compound, case, method, remark, energy relative to the polar Pca21 film [meV per formula unit]
tetragonal (P42/nmc) HfO2 with uncompensated vacancies on 3.12% of the O sites, "clamped to the polar phase's (001) plane at 0% biaxial strain, in its own lowest orientation, Hf32O62 cell", r²SCAN+rVV10, this method missed its lab check, 78.4